First-principles data

## NaAlOSe (Pmc21)
r²SCAN results
electron mass (along a): 0.27 m_e
electron mass (along b): 0.32 m_e
electron mass (along c): 0.35 m_e

## C26H34I2N6Ni (P-1, triclinic)
r2SCAN+rVV10 results
electron mass (at 7° from a): 3.9 m_e
electron mass (at 15° from [1−1−1]): 24 m_e
electron mass (at 19° from [1−11]): 37 m_e